Simulation summary

crystal	space group	functional	result
tetragonal CuP₂Sn	I4̄2d, #122	r²SCAN	DOS at EF with SOC 0.54 per eV per atom
GeV3O9	Cc	r2SCAN+U	net magnetization 0.1 μB per atom
tetragonal FeRhTa₂	P4/mmm, #123	r²SCAN	R(450 nm) 53 %; R(550 nm) 52 %; R(633 nm) 54 %; R(650 nm) 55 %
cubic Br₆LiLuRb₂	Fm3̄m, #225	r2SCAN+rVV10 shifted to the HSE06 gap	direct-transition absorption onset at α = 10 × 10⁴ cm⁻¹ 5.92 eV; direct absorption coefficient at 589 nm 0.00 per μm; maximum theoretical PV efficiency for a 0.5-micrometer-thick absorber (direct absorption only) 0.0 %
Cu2(SeO3)2·H2O	P21/c	r²SCAN	m*_DOS (electrons) 4.1 mₑ; effective density of states in the conduction band at room temperature 2.1e+20 per cm³; energy of the next same-spin conduction band above the lowest conduction band 0.00 eV; ΔE from CBM to opposite-spin CBM 0.21 eV; valence-band hole effective mass 7.2 mₑ; density of states effective mass of holes 4.7 mₑ
Mg3In2Sn3	C2	r²SCAN	DOS at EF with SOC 0.40 per eV per atom
orthorhombic Al₃Nb₁₂Ti	Pmmm, #47	r²SCAN	ΔHf -0.2 eV atom⁻¹
monoclinic Ac₂NpRb₂S₆	C2/m, #12	r2SCAN+rVV10	energy separation between the spin-up and spin-down valence band maxima 0.62 eV; energy separation between the spin-up and spin-down conduction band minima 0.62 eV